Simulation summary

monoclinic Sn7Si5 (C2)
functional: DFT-r2SCAN
remark: without LO-TO splitting
highest zone-center phonon frequency: 414 cm⁻¹

orthorhombic Bi4O4TeSe (Cmmm), +2% [010] uniaxial strain, lateral dimensions fixed
functional: DFT-r2SCAN
theoretical band gap: 0.46 eV

CaHgAs (P63/mmc)
functional: SevenNet-0 (machine-learned potential)
lowest optical phonon at the zone centre (negative if imaginary): -62.59 cm⁻¹

monoclinic RbKH4N2 (Pm)
functional: PBE0
theoretical smallest direct gap: 4.500 eV

hexagonal NdAuPb (P63mc), constrained to the NdAuSn lattice
functional: r²SCAN+D3(BJ)
net magnetic moment: 1.12 μB per atom

hexagonal HfSi (P63/mmc), at 3 GPa
functional: DFT-PBE
remark: doubtful: the k-mesh, or the interpolation on it, may be too coarse
density of states within about 0.2 eV of the Fermi level: 0.335 states/eV per atom
mean Fermi velocity: 4.629 10⁵ m/s

orthorhombic Cu6SnSb (Pmm2)
functional: PBE+D3
density of states within about 0.2 eV of the Fermi level: 0.211 states/eV per atom

rhombohedral ordered InP0.5Sb0.5 (R3m), (0001) biaxial strain, ε = +1%
functional: DFT-PBE
strain normal to the (0001) plane: -0.545 %